Y₄AsN₃ in No. 221 | PET-OMat-S (machine-learned potential) | elastic Debye temperature 495.4 K
IrSrO₆I in No. 149 | PBEsol | elastic Debye temperature 357.8 K
In₂Pt₂AgLa in No. 66 | PBEsol | elastic Debye temperature 241.7 K
Al₂Ga₃InN₆ in No. 21 | PET-OMAD-S+D3(BJ) (machine-learned potential) | elastic Debye temperature 587.8 K
Hg₅Ir₂ in No. 12 | HSE06 | elastic Debye temperature 155.8 K
Zn₄Zr₃Hf in No. 229 | HSE06 | elastic Debye temperature 331.6 K
GaLaLi₂O₄ in No. 121 | GAM | elastic Debye temperature 419.1 K
Pt₂YCa in No. 123 | HSE06 | elastic Debye temperature 226.4 K